DFT results

formula, space group, theory, remark, result
Cr2Na3PdS6, No. 12, r2SCAN meta-GGA, -, n-type DOS effective mass 6.2 mₑ; conduction band effective density of states N_c at room temperature 3.8e+20 cm⁻³; ΔE to next CB (same spin) 0.11 eV; hole mass 1.7 mₑ; hole DOS effective mass 2.7 mₑ; effective density of states in the valence band at room temperature 1.1e+20 cm⁻³
AlCa2CoO5, No. 1, r2SCAN+U, -, elastic constant C45 -0.8 GPa; elastic constant C46 1.9 GPa; elastic constant C56 2.1 GPa
C13H14N2O3, No. 4, r2SCAN+rVV10, -, computed band-gap energy 3.8 eV
MgFeV(P2O7)2, P1, r2SCAN+U shifted to the HSE06 gap, -, refractive index at 589 nm in a direction 53° from the b axis 1.68; index of refraction at 589 nm for light polarized 44° from the c-axis 1.73; refractive index at 589 nm in a direction 43° from the b axis 1.76
B2MnO5Sr, No. 61, r2SCAN+U, -, principal EFG component V_zz at the Sr site -6.60 ×10²¹ V/m²; η of the EFG at Sr 0.92; unsigned quadrupole coupling constant (QCC) of Sr 48.7 MHz; maximum strontium nuclear quadrupole resonance (NQR) frequency 7.53 MHz; principal EFG component V_zz at the Mn site 1.96 ×10²¹ V/m²; η of the EFG at Mn 0.59
NiAu2, I4/mmm, r2SCAN meta-GGA, -, DOS(E_F) (with SOC) 0.55 per eV per atom
KLaMnTe3, Cmcm, r2SCAN+rVV10, -, barycentre of the filled part of the Mn 3d band referenced to the valence band edge E_v -2.85 eV; 5s orbital population per Te atom (occupied states) 1.8; barycentre of the filled part of the Te 5s band referenced to the valence band edge E_v -10.04 eV; 5p orbital population per Te atom (occupied states) 4.8; barycentre of the filled part of the Te 5p band referenced to the valence band edge E_v -1.57 eV
hafnium titanate (HfTiO4), No. 88, r2SCAN meta-GGA, elastically unstable, elastic constant C16 58.7 GPa